Compound, Space group, Case, Functional, Result
As2Ga5Sb3, R3m, "ε = +3% along [0001], all other strain components zero", GGA-PBE, "energy relative to the unstrained cell 7.297 meV/atom; uniaxial stress, positive in tension 2.887 GPa"
AsGa2InP2, Imm2, -1.2% [100] uniaxial strain, GGA-PBEsol, "energy relative to the unstrained cell 1.201 meV/atom; uniaxial stress, positive in tension -1.351 GPa"
KO9W3, P6mm, "ε = +2.4% along [0001], all other strain components zero", GGA-PBE, computed band gap 0.00 eV
GaAlS3, R-3, -, LDA, bulk modulus 103 GPa